Compound & Symmetry & Theory & Volume [Å³/atom] \\
\hline
Hf3NbZn2 & P4/mmm & r2SCAN & 18.6 \\